Experiment gives RuO2 (Pa-3) a C44 of 144 GPa (cubic Pa-3, Brillouin scattering).
Task: estimate the rev-vdW-DF2 result for pyrite-type RuO2.
Answer: C33 479 GPa, C44 166 GPa and C66 166 GPa

Task: estimate the RPBE result for half-Heusler HfNiSn.
Answer: C33 224 GPa, C44 70.2 GPa and C66 70.2 GPa

In experiments on Cu3Au (Pm-3m), the C44 is 66.3 GPa (fcc, single crystal, ordered).
Q: What does revPBE+D3 give for L12 Cu3Au in Pm-3m?
A: The C33 is 227 GPa, the C44 is 95.8 GPa and the C66 is 95.8 GPa.

When TiO2 (P42/mnm) is measured, the C33 is 484 GPa (rutile, single crystal, 293 K), the C44 is 123.8 GPa (rutile, single crystal) and the C66 is 194.77 GPa (rutile, single crystal, 298 K).
Task: estimate the HSE06+D3 result for rutile (TiO2).
Answer: C33 555 GPa, C44 136 GPa and C66 259 GPa